Simulation summary

We ran PBEsol on r2SCAN+rVV10 geometries on a free-standing (010) film of 6 cation layers cut from polar orthorhombic (Pca21) ZrO2 (polar axis c, 2×1 cell, bare, doped with 2 Al for Zr and 1 O vacancy per 54 Å² cell, dopants in the middle layers) (remark: not checked against measurements; the doped film is only metastable; includes a rearrangement of a face) and found that its energy of solution with corundum consumed and monoclinic ZrO2 released is 0.657 eV per Al and its abs. change in face-to-face E_vac offset (doped vs. undoped) is 0.05 eV.